Computed values

H interstitial in amorphous Sn-Zn-O (Sn:Zn = 1:2), 154-atom sample no. 2, Fermi level at the conduction band minimum, against ½H2 / HISS (remark: a learned potential made the glass; not checked against measurements; corrected for the glass's own relaxation) / formation energy at the most stable site in charge state +1: -1.23 eV
interstitial hydrogen in low-density amorphous InGaZnO4 (5.24 g/cm³), 168-atom sample no. 2, Fermi level at the conduction band minimum, against ½H2 / DD-PBE0 (remark: a learned potential made the glass; not checked against measurements; includes a lasting rearrangement of the glass) / lowest formation energy over all sites for a hydroxyl next to two trapped electrons at charge -1: -0.47 eV
H interstitial in amorphous In-Sn-O (In:Sn = 5:1), mean over samples, Fermi level at the conduction band minimum, against ½H2 / HSE (remark: a learned potential made the glass; not checked against measurements) / formation energy at the most stable site in charge state +1: -1.79 eV / energy of formation at the most favourable site (charge -1, only the hydride included at -1): 1.15 eV
H interstitial in amorphous In-Ti-O (In:Ti = 5:1), 155-atom sample no. 6, Fermi level at the conduction band minimum, against ½H2 / r²SCAN (remark: a learned potential made the glass; not checked against measurements; includes a lasting rearrangement of the glass) / lowest formation energy over all sites for a hydroxyl next to two trapped electrons at charge -1: 0.05 eV